Calculated properties

N vacancy close to the Si(111)/Si₃N₄ interface, d = 0.8 Å from interface 1 into a-Si₃N₄, local coordination 3 × Si by TASK (remark: one site in one model; shallow levels aren't counted) => most stable defect charge state with the Fermi energy at the top of the silicon valence band 1 e, stable charge state at the Si CBM -1 e
near-interface P_Si in the SiO₂/Si(001) system, 2.7 angstroms inside the silicon from interface 1 by DFT (r2SCAN) (remark: one site in one model; shallow levels aren't counted; includes a wider rearrangement of the stack) => most stable defect charge state with the Fermi energy at the top of the silicon valence band 1 e, stable charge state at the Si CBM 0.00 e